Calculated properties

Q: What does RPBE give for rhombohedral barium titanate?
A: The energy relative to the Pm-3m structure is -24.08 meV/atom.

Q: What does DFT-r2SCAN give for KLaSn₂O₆ (P4/mmm) ((001)-plane biaxial strain: +1%)?
A: The lattice constant a is 4.095 Å, the lattice constant c is 8.118 Å, the density is 6.238 g/cm³, the mean distance to the nearest neighbour is 2.193 Å, the shortest distance from O to its first shell of neighbours is 2.001 Å and the longest distance from O to its first shell of neighbours is 2.067 Å.

Task: estimate the optB88-vdW result for Zn₂HfSnO₆ (R3) ((0001)-plane biaxial strain: -2%).
Answer: computed smallest direct gap 2.875 eV

Measurements on NdFeO3 (orthorhombic, Pnma) at ambient pressure find an optical gap of 2.06 eV.
Task: estimate the LAK result for neodymium orthoferrite (NdFeO₃) (Pm3̄m) (under 15 GPa pressure) (remark: not the ground state).
Answer: computed band gap 0.0 eV

Task: estimate the DFT-PBE result for HfTiN2 (Pmmn).
Answer: volume 11 Å³ per atom

Q: What does PW91 give for rutile vanadium dioxide (P4₂/mnm)?
A: The net magnetic moment is 0.3 μB per atom.

Task: estimate the DFT (LDA) result for RuCoNi2Si8 (P2/m) (-2% biaxial strain in the (001) plane).
Answer: density of states within about 0.4 eV of the Fermi level 0.255 states/eV per atom and mean in-plane stress, positive in tension -6.460 GPa

Task: estimate the DFT-PBEsol result for MgCd₃S₂Se₂ (Cm) ((001)-plane biaxial strain: -2%).
Answer: mean electron effective mass 0.12 electron masses

Q: What does SevenNet-0 (machine-learned potential) give for Li₂TaNbSe₆ (R3)?
A: The volume is 23 Å³ per atom.

In the lab, GaP (F-43m) shows a band gap of 2.27 eV.
Task: estimate the PW91 result for gallium phosphide (GaP) (R3̄m).
Answer: computed band gap 0.8 eV

Task: estimate the DFT-PBE result for CaCdSn₂ (P4/mmm).
Answer: lattice constant a 4.790 Å, lattice constant c 4.572 Å, density 6.172 g/cm³, mean distance to the nearest neighbour 3.311 Å, shortest distance from Ca to its first shell of neighbours 3.311 Å and longest distance from Ca to its first shell of neighbours 3.387 Å

Q: What does TPSS give for WHfO4 (Cmmm)?
A: The computed band gap is 0.0 eV.

Task: estimate the PBE+D3(BJ) result for VWSe₄ (P6̄m2) (fixed TaWSe₄ cell).
Answer: mean distance to the nearest neighbour 2.525 Å and mean distance from the V site to its 6 nearest neighbours 2.501 Å

Task: estimate the DFT-PBE result for a freestanding sheet of germanium monosulfide (GeS).
Answer: mean distance to the nearest neighbour 2.424 Å, height between the outermost atoms 2.565 Å, lattice constant a 3.652 Å, lattice constant b 4.474 Å and mean distance from the S site to its 3 nearest neighbours 2.453 Å

Task: estimate the DFT-PBEsol result for wurtzite SiGe (P63mc) (-1.6% biaxial strain in the (0001) plane).
Answer: energy relative to the unstrained cell 7.340 meV/atom and mean in-plane stress, positive in tension -3.479 GPa

Q: What does PET-MAD-S 1.6 (machine-learned potential) give for CoNiGeSi (P2₁) ((001)-plane biaxial strain: +2%)?
A: The energy relative to the unstrained cell is 6.618 meV/atom and the mean in-plane stress, positive in tension is 4.428 GPa.

Task: estimate the rSCAN result for PbHgSeTe (R3m) (under 1.5 GPa pressure).
Answer: density of states within about 0.2 eV of the Fermi level 0.235 states/eV per atom and mean Fermi velocity 5.097 10⁵ m/s

Q: What does DFT-PBEsol give for HfZr₂S₆ (P3̄m1) ((0001)-plane biaxial strain: -1.5%)?
A: The energy relative to the unstrained cell is 6.471 meV/atom and the mean in-plane stress, positive in tension is -3.664 GPa.

Q: What does DFT-r2SCAN give for Ga₂Al₂N₂AsP (P2) ((001)-plane biaxial strain: +1.5%)?
A: The energy relative to the unstrained cell is 4.051 meV/atom and the mean in-plane stress, positive in tension is 2.715 GPa.

Task: estimate the DFT-r2SCAN result for NiGeC (F-43m) (on the lattice of NiSiC).
Answer: computed band gap 0.0 eV

Task: estimate the DFT-r2SCAN result for spinel cadmium chromite (Fd3̄m) ((001)-layered antiferromagnetic order).
Answer: net magnetic moment 0.0 μB per atom

Q: What does EAM (force field) give for W₃Mo₂ (C2/m)?
A: The volume is 16 Å³ per atom.

Q: What does DFT (LDA) give for Sc2InAlN4 (Pmmm) (at 5 GPa)?
A: The mean electron effective mass is 0.24 electron masses.

Measurements on unstrained SiC (4H, P63mc) find a static permittivity of 9.7 (300 K).
Task: estimate the DFT-PBE result for 4H-silicon carbide ((0001) in-plane biaxial strain of +1.5%, no out-of-plane cell relaxation).
Answer: static dielectric constant 11